Computed values

DFT (r2SCAN) run on orthorhombic InTlCu2Se4 [P2221], 2/2 superlattice finished: calculated bandgap = 0.00 eV
DFT (PBEsol) run on monoclinic BiSbTe2Se2 [C2/m], 2/2 superlattice (remark: doubtful) finished: hole effective mass mh* harmonically averaged over directions = 0.133 m_0
DFT (r2SCAN) run on Ga2PSb [C2/m] (remark: doubtful: it includes the strain energy of another functional's geometry) finished: ΔHf = 0.01 eV/atom
DFT (PBEsol) run on tetragonal Ga4Co2Mn [P4/mmm] finished: cell parameter a = 3.977 Å, density = 8.272 g/cm³, mean nearest-neighbour (NN) spacing = 2.430 Å, mean interatomic distance between gallium and its 12 nearest neighbouring atoms = 2.650 Å
MACE-MPA-0 (machine-learned potential) run on monoclinic InZrHfN [P2/c], 2/2 superlattice finished: modulus of rigidity (Hill average) = 63.76 GPa, VRH Young's modulus = 165.4 GPa, νH = 0.297, longitudinal acoustic velocity (polycrystalline average) = 4.792 km/s, vt (polycrystal) = 2.575 km/s, θD^el = 331.6 K
DFT (PBEsol) run on PtIn2 [Fm-3m] finished: compression modulus = 108 GPa
DFT (PBEsol) run on tetragonal RhMn3Ti2Zr2 [P4mm], 2/2 superlattice finished: magnetic moment per atom = 0.15 μB per atom
SevenNet-0 (machine-learned potential) run on monoclinic TiMg2GeO6 [C2/m], 1/1 superlattice finished: ΔHf = -2.47 eV/atom